Compound; Functional; Remark; Reaction energy (each species adsorbed separately) [eV]
reaction SiCH3* → CH3* + Si* on Si-terminated PtSi(011) (axes b < a < c); rev-vdW-DF2; not checked against measurements; -0.32